Computed values

Task: estimate the binary-encounter-Bethe (BEB) theory on Hartree-Fock orbitals with an ωB97M-V threshold result for gaseous InMeF2 (name: difluoro(methyl)indium) (remark: not checked against measurements).
Answer: electron-impact ionization rate coefficient (Maxwellian electrons, kT = 2 eV) 5e-17 m³/s, electron-impact ionization rate coefficient (Maxwellian electrons, kT = 3 eV) 6.1e-16 m³/s, electron-impact ionization rate coefficient (Maxwellian electrons, kT = 5 eV) 5.6e-15 m³/s and electron-impact ionization rate coefficient (Maxwellian electrons, kT = 10 eV) 3.9e-14 m³/s

Q: What does binary-encounter-Bethe (BEB) theory on Hartree-Fock orbitals with an ωB97M-V threshold give for gaseous iPr (name: isopropyl radical) (remark: not checked against measurements)?
A: The electron-impact ionization rate coefficient (Maxwellian electrons, kT = 2 eV) is 3.3e-16 m³/s, the electron-impact ionization rate coefficient (Maxwellian electrons, kT = 3 eV) is 2e-15 m³/s, the electron-impact ionization rate coefficient (Maxwellian electrons, kT = 5 eV) is 1.1e-14 m³/s and the electron-impact ionization rate coefficient (Maxwellian electrons, kT = 10 eV) is 5.7e-14 m³/s.

Task: estimate the binary-encounter-Bethe (BEB) theory on Hartree-Fock orbitals with an ωB97M-V threshold result for gaseous Sn(NH2)3 (name: triamidotin) (remark: not checked against measurements).
Answer: electron-impact ionization rate coefficient (Maxwellian electrons, kT = 2 eV) 5.4e-16 m³/s, electron-impact ionization rate coefficient (Maxwellian electrons, kT = 3 eV) 3.4e-15 m³/s, electron-impact ionization rate coefficient (Maxwellian electrons, kT = 5 eV) 1.8e-14 m³/s and electron-impact ionization rate coefficient (Maxwellian electrons, kT = 10 eV) 8.6e-14 m³/s

Task: estimate the binary-encounter-Bethe (BEB) theory on Hartree-Fock orbitals with an ωB97M-V threshold result for gaseous InHI2 (name: hydridodiiodoindium) (remark: not checked against measurements).
Answer: electron-impact ionization rate coefficient (Maxwellian electrons, kT = 2 eV) 7.4e-16 m³/s, electron-impact ionization rate coefficient (Maxwellian electrons, kT = 3 eV) 5.4e-15 m³/s, electron-impact ionization rate coefficient (Maxwellian electrons, kT = 5 eV) 3e-14 m³/s and electron-impact ionization rate coefficient (Maxwellian electrons, kT = 10 eV) 1.3e-13 m³/s

Q: What does binary-encounter-Bethe (BEB) theory on Hartree-Fock orbitals with an ωB97M-V threshold give for gaseous SiCl2(thf) (name: dichloro(tetrahydrofuran)silicon) (remark: not checked against measurements)?
A: The electron-impact ionization rate coefficient (Maxwellian electrons, kT = 2 eV) is 6.6e-16 m³/s, the electron-impact ionization rate coefficient (Maxwellian electrons, kT = 3 eV) is 4.6e-15 m³/s, the electron-impact ionization rate coefficient (Maxwellian electrons, kT = 5 eV) is 2.8e-14 m³/s and the electron-impact ionization rate coefficient (Maxwellian electrons, kT = 10 eV) is 1.4e-13 m³/s.

Task: estimate the binary-encounter-Bethe (BEB) theory on Hartree-Fock orbitals with an ωB97M-V threshold result for gaseous Rh(Me-amd)(CO) (name: carbonyl(N,N'-dimethylacetamidinato)rhodium) (remark: not checked against measurements; Hartree-Fock's electronic state may differ from DFT's).
Answer: electron-impact ionization rate coefficient (Maxwellian electrons, kT = 2 eV) 9.9e-16 m³/s, electron-impact ionization rate coefficient (Maxwellian electrons, kT = 3 eV) 5.8e-15 m³/s, electron-impact ionization rate coefficient (Maxwellian electrons, kT = 5 eV) 3.2e-14 m³/s and electron-impact ionization rate coefficient (Maxwellian electrons, kT = 10 eV) 1.5e-13 m³/s

Q: What does binary-encounter-Bethe (BEB) theory on Hartree-Fock orbitals with an ωB97M-V threshold give for gaseous AsH2(NEt2) (name: (diethylamino)arsine) (remark: not checked against measurements)?
A: The electron-impact ionization rate coefficient (Maxwellian electrons, kT = 2 eV) is 5.8e-16 m³/s, the electron-impact ionization rate coefficient (Maxwellian electrons, kT = 3 eV) is 4.1e-15 m³/s, the electron-impact ionization rate coefficient (Maxwellian electrons, kT = 5 eV) is 2.4e-14 m³/s and the electron-impact ionization rate coefficient (Maxwellian electrons, kT = 10 eV) is 1.2e-13 m³/s.

Q: What does binary-encounter-Bethe (BEB) theory on Hartree-Fock orbitals with an ωB97M-V threshold give for gaseous Ru(Me-amd) (name: (N,N'-dimethylacetamidinato)ruthenium) (remark: not checked against measurements; its ionization threshold is unsure; Hartree-Fock's electronic state may differ from DFT's; a ground state's spin is unsure)?
A: The electron-impact ionization rate coefficient (Maxwellian electrons, kT = 2 eV) is 1.8e-15 m³/s, the electron-impact ionization rate coefficient (Maxwellian electrons, kT = 3 eV) is 8.9e-15 m³/s, the electron-impact ionization rate coefficient (Maxwellian electrons, kT = 5 eV) is 4.1e-14 m³/s and the electron-impact ionization rate coefficient (Maxwellian electrons, kT = 10 eV) is 1.7e-13 m³/s.

Task: estimate the binary-encounter-Bethe (BEB) theory on Hartree-Fock orbitals with an ωB97M-V threshold result for gaseous TaBr (name: tantalum monobromide) (remark: not checked against measurements; its ionization threshold is unsure; Hartree-Fock's electronic state may differ from DFT's; a ground state's spin is unsure).
Answer: electron-impact ionization rate coefficient (Maxwellian electrons, kT = 2 eV) 8.5e-16 m³/s, electron-impact ionization rate coefficient (Maxwellian electrons, kT = 3 eV) 4.9e-15 m³/s, electron-impact ionization rate coefficient (Maxwellian electrons, kT = 5 eV) 2.3e-14 m³/s and electron-impact ionization rate coefficient (Maxwellian electrons, kT = 10 eV) 9.1e-14 m³/s

Q: What does binary-encounter-Bethe (BEB) theory on Hartree-Fock orbitals with an ωB97M-V threshold give for gaseous Zr(NMe2)2(OH)2 (name: bis(dimethylamido)dihydroxozirconium) (remark: not checked against measurements; Hartree-Fock's electronic state may differ from DFT's)?
A: The electron-impact ionization rate coefficient (Maxwellian electrons, kT = 2 eV) is 7.5e-16 m³/s, the electron-impact ionization rate coefficient (Maxwellian electrons, kT = 3 eV) is 5e-15 m³/s, the electron-impact ionization rate coefficient (Maxwellian electrons, kT = 5 eV) is 2.9e-14 m³/s and the electron-impact ionization rate coefficient (Maxwellian electrons, kT = 10 eV) is 1.5e-13 m³/s.

Task: estimate the binary-encounter-Bethe (BEB) theory on Hartree-Fock orbitals with an ωB97M-V threshold result for gaseous SiCl2BrI (name: bromodichloroiodosilane) (remark: not checked against measurements).
Answer: electron-impact ionization rate coefficient (Maxwellian electrons, kT = 2 eV) 4.9e-16 m³/s, electron-impact ionization rate coefficient (Maxwellian electrons, kT = 3 eV) 4.1e-15 m³/s, electron-impact ionization rate coefficient (Maxwellian electrons, kT = 5 eV) 2.6e-14 m³/s and electron-impact ionization rate coefficient (Maxwellian electrons, kT = 10 eV) 1.3e-13 m³/s

Task: estimate the binary-encounter-Bethe (BEB) theory on Hartree-Fock orbitals with an ωB97M-V threshold result for gaseous Ni(MeCp)(OH) (name: hydroxo(methylcyclopentadienyl)nickel) (remark: not checked against measurements; its ionization threshold is unsure; Hartree-Fock's electronic state may differ from DFT's).
Answer: electron-impact ionization rate coefficient (Maxwellian electrons, kT = 2 eV) 5.4e-16 m³/s, electron-impact ionization rate coefficient (Maxwellian electrons, kT = 3 eV) 3.6e-15 m³/s, electron-impact ionization rate coefficient (Maxwellian electrons, kT = 5 eV) 2.1e-14 m³/s and electron-impact ionization rate coefficient (Maxwellian electrons, kT = 10 eV) 1.1e-13 m³/s